Simulation summary

a-SiO$_2$ with CH$_3$ bonded to surface Si at 4.1 groups/nm², surface O atom (bonded to Si, and to Al of the adsorbate; 0.4 Å below the adsorbate-free surface's top heavy atom) beside reacted AlMe3 (split into C2H6Al (on O) and CH3 (on Si)), adsorbed at an areal density of 0.69/nm² / r²SCAN ΔSCF on r²SCAN+rVV10 geometries (remark: its lab check passed, but had no case like this; one small patch, and a learned potential made the glass; other products may be lower) / O 1s binding energy (referenced to the vacuum level of the adsorbate-free surface, calibrated to one measured line): 536.31 eV / ΔE$_B$(O 1s) relative to the substrate line: -1.03 eV / initial-state term of ΔE$_B$(O 1s) relative to the substrate line: -0.89 eV / O 1s XPS shift due to final-state effects, measured from the substrate's own peak: -0.14 eV